Calculated properties

At the binary-encounter-Bethe (BEB) theory on G0W0 levels//ωB97X-D3(BJ) level, gaseous C6H5F (name: fluorobenzene) (remark: not checked against measurements) shows an incident electron energy at maximum ionization cross section of 80 eV.
At the binary-encounter-Bethe (BEB) theory on G0W0 levels//ωB97X-D3(BJ) level, gaseous Sn(NH2)3 (name: triamidotin) (remark: not checked against measurements) shows an incident electron energy at maximum ionization cross section of 69 eV.
At the binary-encounter-Bethe (BEB) theory on G0W0 levels//ωB97X-D3(BJ) level, gaseous SiHClBrI (name: bromochloroiodosilane) (remark: not checked against measurements) shows an incident electron energy at maximum ionization cross section of 60 eV.
At the binary-encounter-Bethe (BEB) theory on G0W0 levels//ωB97X-D3(BJ) level, gaseous TeF4 (name: tellurium tetrafluoride) (remark: not checked against measurements) shows an incident electron energy at maximum ionization cross section of 108 eV.